Calculated properties

compound & space group & case & method & remark & result \\
\hline
4H-SiC & P63mc & vacancy of Si next to interstitial H, 4H polytype, charge -1, spin 1, on the hexagonal site of Si, about C3v symmetry, nucleus: C with 4 Si at 1.88 to 1.90 Å, 2.97 Å from the atom with the most spin, mean of 6 alike & r2SCAN on HSE06 geometries & in a test radical the isotropic part was over 25% off the all-electron value & isotropic ¹³C hyperfine coupling a 7.62 MHz; axial ¹³C hyperfine coupling b (A∥ = a + 2b) 2.17 MHz \\
diamond (C) & - & C_{i}–C_{i} complex, charge -1, spin 1/2, about C1 symmetry, nucleus: C with 3 C at 1.36 to 1.43 Å, part of the defect, 2.21 Å from the atom with the most spin & HSE06 & - & isotropic ¹³C hyperfine coupling a 163 MHz; axial ¹³C hyperfine coupling b (A∥ = a + 2b) 32.1 MHz; net spin on the atom (in its Voronoi cell) 0.275 electrons; net s spin on the atom (in its PAW sphere) 0.027 electrons; net p spin on the atom (in its PAW sphere) 0.176 electrons \\